compound	space group	method	calculated energy gap [eV]
Ta3VN4O4	Cm	HSE03	2.17